{"formula": "monoclinic NiCu5Al4", "sg": "Cm, #8", "xc": "r2SCAN", "lattice constant a [Å]": 11.69, "lattice constant b [Å]": 4.071, "lattice constant c [Å]": 6.506, "density [g/cm³]": 6.126, "mean distance to the nearest neighbour [Å]": 2.410, "β of the conventional cell [°]": 122.0}
{"formula": "cubic MgZr3O", "sg": "Pm-3m, #221", "case": "nitrogen-on-oxygen substitution, 1 in 8", "xc": "r2SCAN", "lattice constant a [Å]": 4.505, "mean distance from the doped site to its 6 nearest neighbours [Å]": 2.238, "change in volume per atom [%]": -0.010}
{"formula": "cubic double perovskite Cs2KInCl6", "xc": "r2SCAN", "lattice constant a [Å]": 10.97}
{"formula": "rhombohedral Cd7S4Se2Te", "sg": "R3m, #160", "xc": "HSE06", "lattice constant a [Å]": 4.277, "lattice constant c [Å]": 73.59}
{"formula": "wolframite-type NiMoO4", "case": "beryllium-on-nickel substitution, 1 in 4", "xc": "r2SCAN", "remark": "not the ground state", "lattice constant a [Å]": 4.567, "lattice constant b [Å]": 5.729, "lattice constant c [Å]": 4.821, "mean distance from the doped site to its 6 nearest neighbours [Å]": 2.030, "change in volume per atom [%]": 0.198}
{"formula": "In2Ga3AlN6", "sg": "R3", "xc": "HSE06", "lattice constant a [Å]": 5.694, "lattice constant c [Å]": 15.97}
{"formula": "monoclinic In2Ga2Al3N7", "sg": "Cm, #8", "xc": "HSE06", "lattice constant a [Å]": 23.17, "lattice constant b [Å]": 3.228, "lattice constant c [Å]": 4.579}
{"formula": "ε-InSe", "case": "cadmium-on-selenium substitution (site 1 of 2), 1 in 16", "xc": "r2SCAN+D3(BJ)", "lattice constant a [Å]": 4.038, "lattice constant c [Å]": 16.57, "mean distance from the doped site to its 3 nearest neighbours [Å]": 2.906, "change in volume per atom [%]": -1.095}
{"formula": "cubic Pt7Cu", "sg": "Fm-3m, #225", "case": "lead-on-platinum substitution (next to 2 Cu and 10 Pt), 14.3% Pb", "xc": "r2SCAN", "lattice constant a [Å]": 7.968, "mean distance from the doped site to its 12 nearest neighbours [Å]": 2.817, "change in volume per atom [%]": 6.276}
{"formula": "tetragonal YMnCrSi2", "sg": "I-4m2, #119", "case": "titanium-on-manganese substitution, 1 in 5", "xc": "r2SCAN", "lattice constant a [Å]": 4.002, "lattice constant c [Å]": 10.64, "mean distance from the doped site to its 4 nearest neighbours [Å]": 2.501, "change in volume per atom [%]": 0.951}
{"formula": "bixbyite In2O3", "case": "cobalt-on-indium substitution (site 1 of 2), 1 in 16", "xc": "r2SCAN", "lattice constant a [Å]": 10.11, "mean distance from the doped site to its 6 nearest neighbours [Å]": 2.054, "change in volume per atom [%]": -1.498}
{"formula": "AgCuAl2", "sg": "P3m1", "case": "Ga substituting for Al (next to 3 Ag and 9 Al), 1 in 18", "xc": "r2SCAN", "lattice constant a [Å]": 2.852, "lattice constant c [Å]": 8.579, "mean distance from the doped site to its 12 nearest neighbours [Å]": 2.826, "change in volume per atom [%]": 0.109}